Simulation summary

We ran r²SCAN on WMn2Si (Fm-3m, No. 225) and found that its L* (CIELAB colour) is 83, its CIE 1976 a* coordinate is -2, its CIELAB b* is -2 and its chroma (C*ab) is 3.
We ran r²SCAN on Sr2MgAg3In4 (P-4m2) and found that its L* (CIELAB colour) is 85, its CIE 1976 a* coordinate is 5, its CIELAB b* is 19 and its chroma (C*ab) is 20.
We ran r2SCAN+rVV10 on Pb2LiSbSe4 (Imma, No. 74) and found that its L* (CIELAB colour) is 79, its CIE 1976 a* coordinate is 0.00, its CIELAB b* is 0.00 and its chroma (C*ab) is 0.00.
We ran r²SCAN on Al4GaNi (I4_1/amd, No. 141) and found that its L* (CIELAB colour) is 77, its CIE 1976 a* coordinate is -1, its CIELAB b* is -12 and its chroma (C*ab) is 12.
We ran r2SCAN+rVV10 on AuBaSe2 (P4mm, No. 99) and found that its L* (CIELAB colour) is 67, its CIE 1976 a* coordinate is -5, its CIELAB b* is 11 and its chroma (C*ab) is 12.
When TaV4W (F-43m) is calculated with r²SCAN, the L* (CIELAB colour) is 84, the CIE 1976 a* coordinate is -2, the CIELAB b* is 2 and the chroma (C*ab) is 3.
When Ir2FeCr (P4/mmm, No. 123) is calculated with r²SCAN, the L* (CIELAB colour) is 85, the CIE 1976 a* coordinate is 0.00, the CIELAB b* is 2 and the chroma (C*ab) is 2.
We ran r²SCAN on InHf4N (P2/m, No. 10) and found that its L* (CIELAB colour) is 77, its CIE 1976 a* coordinate is 1, its CIELAB b* is 4 and its chroma (C*ab) is 4.